Computed values

Calculations on one Ne atom on free-standing monolayer h-BN with a triangular nine-atom hole (six B and three N) whose 9 rim atoms each carry one H (at the top of the permeation barrier) with r²SCAN+rVV10 yield a widening of the opening (mean in-plane move of the nearest N atoms away from the guest) of 0.02 Å.